Simulation summary

Crystal, Space group, System, Theory, Remark, Formation energy [eV/atom]
Ru2IrNiSi8, P2/m, -, PET-OMat-S (machine-learned potential), -, -0.37
YGaN2, R-3m, -, DFT (PBE), doubtful: it includes the strain energy of another functional's geometry, -0.76
Sn2C3Si3, Pm, -, PET-OMat-S (machine-learned potential), -, 0.69
HfNbC2, P4/mmm, -, DFT (PBEsol), -, -0.84
ordered In0.5Sc0.5N, P4/mmm, -, DFT (PBEsol), -, -0.91
Sn4C3Ge, P-43m, -, DFT (PBE), -, 0.78
MoSeTe, Pmn21, -, PET-MAD-S 1.6 (machine-learned potential), -, -0.25
ordered Ga0.2Al0.8As0.8Sb0.2, R3m, -, revPBE+D3(BJ), doubtful: it includes the strain energy of another functional's geometry, -0.27
ordered Mg0.5Zn0.5O, Cmmm, "initial structure: Cmmm, form 1", r2SCAN meta-GGA, doubtful: it includes the strain energy of another functional's geometry, -2.26
LiNbS3, R3c, -, r2SCAN meta-GGA, doubtful: it includes the strain energy of another functional's geometry, -1.13
InGaAlSb3, P3m1, -, PET-MAD-S 1.6 (machine-learned potential), -, -0.22
SnPb3Ge4, P-43m, -, DFT (PBEsol), -, 0.21